Compound; Symmetry; Functional; Result
Mg2Co2Ga; #71; r²SCAN; "magnitude of the Co quadrupole coupling constant 30.9 MHz; highest-frequency Co NQR line 6.43 MHz; EFG tensor eigenvalue V_zz for Ga 15.0 ×10²¹ V/m²; (V_xx − V_yy)/V_zz at the Ga site 0.68; magnitude of the Ga quadrupole coupling constant 62.2 MHz; highest-frequency Ga NQR line 33.4 MHz"
C14H11NO2S; #2; r2SCAN+rVV10; "magnitude of the S quadrupole coupling constant 6.35 MHz; highest-frequency S NQR line 3.20 MHz"
CaTiNbIr2; I-4m2; r²SCAN; "magnitude of the Ti quadrupole coupling constant 28.8 MHz; highest-frequency Ti NQR line 6.17 MHz; EFG tensor eigenvalue V_zz for Nb 8.80 ×10²¹ V/m²; (V_xx − V_yy)/V_zz at the Nb site 0.00; magnitude of the Nb quadrupole coupling constant 68.1 MHz; highest-frequency Nb NQR line 11.3 MHz"
Fr2NaMnH6; #164; r²SCAN; "magnitude of the H quadrupole coupling constant 0.049 MHz; highest-frequency H NQR line 0.037 MHz"
SrPdGe; #14; r²SCAN; "magnitude of the Pd quadrupole coupling constant 163 MHz; highest-frequency Pd NQR line 47.6 MHz; EFG tensor eigenvalue V_zz for Ge 8.35 ×10²¹ V/m²; (V_xx − V_yy)/V_zz at the Ge site 0.86; magnitude of the Ge quadrupole coupling constant 39.6 MHz; highest-frequency Ge NQR line 6.18 MHz"
ScZrNi; #62; r²SCAN; "magnitude of the Zr quadrupole coupling constant 20.8 MHz; highest-frequency Zr NQR line 6.08 MHz; EFG tensor eigenvalue V_zz for Ni 4.48 ×10²¹ V/m²; (V_xx − V_yy)/V_zz at the Ni site 0.21; magnitude of the Ni quadrupole coupling constant 17.5 MHz; highest-frequency Ni NQR line 8.84 MHz"
MgPd2In3; #63; r²SCAN; "magnitude of the Pd quadrupole coupling constant 22.9 MHz; highest-frequency Pd NQR line 6.37 MHz"
nickelpicromerite (K2Ni(SO4)2·6H2O); -; r2SCAN+U; "magnitude of the Ni quadrupole coupling constant 13.3 MHz; highest-frequency Ni NQR line 6.72 MHz; EFG tensor eigenvalue V_zz for S -0.68 ×10²¹ V/m²; (V_xx − V_yy)/V_zz at the S site 0.57; magnitude of the S quadrupole coupling constant 1.15 MHz; highest-frequency S NQR line 0.604 MHz"
BiSc2O2; I4/mmm; r²SCAN; "magnitude of the Sc quadrupole coupling constant 19.1 MHz; highest-frequency Sc NQR line 4.10 MHz; EFG tensor eigenvalue V_zz for O 0.81 ×10²¹ V/m²; (V_xx − V_yy)/V_zz at the O site 0.00; magnitude of the O quadrupole coupling constant 0.504 MHz; highest-frequency O NQR line 0.151 MHz"
Au8GaAl2; C2/m; r²SCAN; "magnitude of the Al quadrupole coupling constant 4.56 MHz; highest-frequency Al NQR line 1.24 MHz"
La4NS3Cl3; #186; r²SCAN; "magnitude of the S quadrupole coupling constant 2.07 MHz; highest-frequency S NQR line 1.13 MHz; EFG tensor eigenvalue V_zz for Cl -1.55 ×10²¹ V/m²; (V_xx − V_yy)/V_zz at the Cl site 0.16; magnitude of the Cl quadrupole coupling constant 3.05 MHz; highest-frequency Cl NQR line 1.53 MHz"
CsBiTeO6; #149; r²SCAN; "magnitude of the O quadrupole coupling constant 6.92 MHz; highest-frequency O NQR line 1.84 MHz"